| formula | space group | system | method | remark | nearest-neighbor distance of Li at the dislocation core, charge state +1 [Å] | Löwdin charge on Li at the dislocation core in charge state +1 [e] | distance from the dislocation core center to the most stable site, q = +1 [Å] | excess Voronoi volume of its most stable site in the clean dislocation core, for charge state +1 [%] |
|---|---|---|---|---|---|---|---|---|
| SiC | No. 216 | Li_i at the Si-terminated core of the Lomer dislocation, Burgers vector 1/2⟨110⟩, line along ⟨110⟩, glide plane (001), core structure: 5/7 ring, one defect per 12.3 Å of line | r2SCAN | the crystal between the cell's cores is strongly sheared | 2.04 | 0.74 | 0.1 | 16.8 |